An N atom (bonded to 2 C and Si, and to Ti of the surface; one of 2 alike) of intact adsorbed SiH(NMe2)3 on bare, unpassivated (100) TiN (θ = 0.86 nm⁻²) was studied in r²SCAN ΔSCF on r²SCAN+rVV10 geometries (remark: not checked against measurements), where its initial-state part of the N 1s shift (relative to N bonded to 2 C and Si in gaseous SiH(NMe2)3, after adding the adsorbate-free surface's work function) equals 0.70 eV.